formula & space group & system & theory & theoretical lowest direct bandgap [eV] \\
\hline
Bi$_{3}$AsSe$_{3}$Te$_{3}$ & R3m & - & optB86b-vdW & 0.400 \\
TeSe$_{2}$ & C2/m & -3% biaxial strain in the (100) plane & rev-vdW-DF2 & 0.794 \\
sanmartinite (zinc tungstate) & - & +1% uniaxial strain along [010] & DD-RSH-CAM & 5.771 \\
In$_{2}$Ga$_{2}$BAs$_{5}$ & I-4m2 & +4.5% uniaxial strain along [110] & HSE06 & 0.348 \\